HISS gives Ni9Ga2Ge [P-3m1] an electronic DOS in a window of about ±0.4 eV centered on the Fermi energy of 0.181 states/eV per atom, a spin polarization near the Fermi level of 36.24 % and a maximum local spin moment of 0.589 μB. rVV10 predicts that trigonal VTa5C6 [P-3m1] has an electronic DOS in a window of about ±0.4 eV centered on the Fermi energy of 0.364 states/eV per atom. LDA gives monoclinic Ga2SbTe3Se [Cm] an electronic DOS in a window of about ±0.4 eV centered on the Fermi energy of 0.446 states/eV per atom. r2SCAN predicts that tetragonal Al6Co4NbTa [I4/mmm] (in the TaNbRh4Al6 lattice) has an electronic DOS in a window of about ±0.4 eV centered on the Fermi energy of 0.477 states/eV per atom, a spin polarization near the Fermi level of 5.79 % and a maximum local spin moment of 0.803 μB. BEEF-vdW gives Ca2Zn4B4ON [Cmmm] (on the lattice of Ca2Co4B4ON) an electronic DOS in a window of about ±0.4 eV centered on the Fermi energy of 0.219 states/eV per atom. N12 predicts that orthorhombic In3Ru6TaZr2 [Cmmm] has an electronic DOS in a window of about ±0.4 eV centered on the Fermi energy of 0.538 states/eV per atom and a TaRu2In–ZrRu2In mixing energy (P4/mmm endmembers as reference) of -13.01 meV per atom. LDA gives CaNi4O8 [R-3m] (+1% biaxial strain in the (0001) plane) an electronic DOS in a window of about ±0.4 eV centered on the Fermi energy of 0.542 states/eV per atom, a spin polarization near the Fermi level of 21.25 % and a maximum local spin moment of 1.357 μB. optB86b-vdW gives trigonal HfSSe [P3m1] (in the MoSSe lattice) an electronic DOS in a window of about ±0.4 eV centered on the Fermi energy of 0.497 states/eV per atom. PBEsol predicts that LuZr3Al8 [P3m1] has an electronic DOS in a window of about ±0.4 eV centered on the Fermi energy of 0.425 states/eV per atom, a Voigt–Reuss–Hill shear modulus of 87.71 GPa, a modulus of elasticity (Hill average) of 208.3 GPa, an elastic stiffness c11 of 238.6 GPa, an elastic stiffness c12 of 47.09 GPa and an elastic stiffness c13 of 55.30 GPa. TM gives tetragonal diplatinum silicide an electronic DOS in a window of about ±0.4 eV centered on the Fermi energy of 0.273 states/eV per atom. r2SCAN gives orthorhombic VAl3Fe6Si2 [Cmmm] (uniaxial [001] strain of -0.8%) an electronic DOS in a window of about ±0.4 eV centered on the Fermi energy of 0.695 states/eV per atom, a strain-induced change in total energy of 0.776 meV per atom and a σ_uniaxial (tensile > 0) of -2.735 GPa. MS-PBEl predicts that monoclinic Ti4S3O3 [C2] (remark: doubtful: the cells may be in different spin or electronic states, so their differences needn't come from the stated change) has an electronic DOS in a window of about ±0.4 eV centered on the Fermi energy of 0.520 states/eV per atom.